DFT results

Task: estimate the r²SCAN+rVV10 result for an isolated slab with 8 metal-atom layers built from bulk P21/c Hf₀.₅Zr₀.₅O₂ in the (1̄11) orientation (Hf planes alternating with Zr planes, H₂O coverage: 4 per 44 Å² cell on each face) (remark: not checked against measurements; some molecules are loosely bound and turn easily; sensitive to the arrangement of H).
Answer: effective coordination number (ECN) in cation layer 7, counting from the face with higher E_vac 6.8 and effective coordination number (ECN) in cation layer 8, counting from the face with higher E_vac 6.7

Task: estimate the r²SCAN+rVV10 result for a free-standing (011) film of 8 cation layers cut from non-polar orthorhombic (Pbcn) ZrO2 (indexed on a 5.0 × 5.6 × 5.2 Å cell, with 3 H2O taken up on each face per 38 Å² cell) (remark: not checked against measurements; the Pbcn crystal isn't quite a minimum; sensitive to the arrangement of H).
Answer: effective coordination number (ECN) in cation layer 7, counting from the face with higher E_vac 5.6 and effective coordination number (ECN) in cation layer 8, counting from the face with higher E_vac 5.6